Simulation summary

GGA-PBEsol predicts that the neutral O interstitial in PbFCl-type CaFBr (P4/nmm) (simulation box of 24 atoms) has a maximum atomic displacement in the host lattice of 0.559 angstrom. GGA-PBEsol predicts that CuZn (101̄0) (R3̄m) (5.3 Å thick film) has an average nearest-neighbor distance ⟨d_NN⟩ of 2.477 angstrom, a geometric slab thickness excluding atomic radii of 4.515 angstrom and a shortest interatomic contact of 2.438 angstrom. MS2 predicts that C40 TaGe₂ (0001) (11.2 Å thick film) has an electronic density of states near the Fermi level (within about 0.2 eV) of 0.704 states/eV per atom. HSE06 gives InSb (110) (11.5 Å thick film) an ionization potential (IP) of 4.9 eV. In the lab, it shows an ionisation energy of 4.77 eV (single crystal, (110) face, 300 K, p-type, 5e14 cm-3, photoelectric emission). GGA-PBEsol gives a Mn-for-Si substitution in ordered Ge₀.₈₇₅Si₀.₁₂₅ (P3m1) (1 of 4 replaced) (remark: doubtful) a substitutional energy of 1.8 eV. r²SCAN predicts that the (100) surface of Ti2V2CN (C2/m) (6.8 Å film) has an electronic density of states near the Fermi level (within about 0.2 eV) of 0.657 states/eV per atom, an electron spin polarization in an energy window around E_F of 5.40 % and a maximum local spin moment of 1.393 Bohr magnetons. GGA-PBEsol gives NiCu₆ (100) (C2/m) (12.6 Å thick film) (remark: doubtful: the k-mesh, or the interpolation on it, may be too coarse) an electronic density of states near the Fermi level (within about 0.2 eV) of 0.455 states/eV per atom. WC gives the (11-20) surface of Mg3ZnO4 (P3m1) (8.2 Å film) a calculated VBM–CBM gap of 2.4 eV.